First-principles data

[transition-state theory on RPBE with r²SCAN+rVV10's prefactor] a single Cu adatom at a B step (with a triangular microfacet), with Ni in every second site of its edge, of Cu(111) (remark: the same calculation in r2SCAN+rVV10 missed its lab check on barriers; the added element's arrangement is assumed; the prefactor is assumed, and may be tenfold off): frequency per pathway of exchange descent at the step edge at 25 °C = 7e+06 s⁻¹, frequency per pathway of exchange descent at the step edge at 100 °C = 8.7e+07 s⁻¹, frequency per pathway of exchange descent at the step edge at 250 °C = 1.5e+09 s⁻¹, frequency per pathway of exchange descent at the step edge at 400 °C = 7.5e+09 s⁻¹
[transition-state theory on r²SCAN+rVV10] isolated Au adatom on Al(111) at an A step (square microfacet) (remark: this method missed its lab check on barriers; the prefactor is assumed, and may be tenfold off; only a scale, as the barrier is under 3 kT): frequency per pathway of exchange descent at the step edge at 25 °C = 8.6e+11 s⁻¹, frequency per pathway of exchange descent at the step edge at 100 °C = 9.5e+11 s⁻¹, frequency per pathway of exchange descent at the step edge at 250 °C = 1.1e+12 s⁻¹, frequency per pathway of exchange descent at the step edge at 400 °C = 1.1e+12 s⁻¹